Task: estimate the DFT-PBE result for In3ScAl2N6 (space group #157) (-1.6% uniaxial strain along [11-20]) (remark: doubtful).
Answer: static ε_r 11.8

Q: What does DFT (LDA) give for rock-salt GaAs (space group #225) (remark: doubtful: it includes the strain energy of another functional's geometry)?
A: The energy difference ΔE with respect to the zincblende phase is 263.2 meV/atom.

Task: estimate the MACE-MPA-0 (machine-learned potential) result for TaMo5 (space group #65) (-1% biaxial strain in the (001) plane).
Answer: average volume per atom 15.9 Å³ per atom

Task: estimate the bond-order (force field) result for ordered Cd0.5Zn0.5Te (space group #156) (-1.5% biaxial strain in the (0001) plane).
Answer: minimum optical phonon frequency ω_min at the Γ point (imaginary modes negative) 61.57 cm^-1